With r²SCAN+rVV10, we obtain for the reaction Hf(NMe2)4 → HfC8H24N4(H)* (in which the surface's O-H bond parts, with what it took from the surface in brackets; Hf(NMe2)4 = tetrakis(dimethylamido)hafnium) at a full inhibitor layer of 1-hexyne (bound by BuCCH + OH* → C6H9* + H2O; 5.0 per nm²) on a-HfO2 with a surface OH coverage of 6.7 per nm² (1.19 nm² cell) (remark: an unconfirmed saddle; one patch of a glass that a learned potential made; the inhibitors move aside, over an unknown barrier) a Bader charge of the reacting O atom at the transition state of -1.33 e, a Bader charge of the reacting H atom at the transition state of 0.56 e and a Bader charge of the reacting N atom at the transition state of -1.20 e.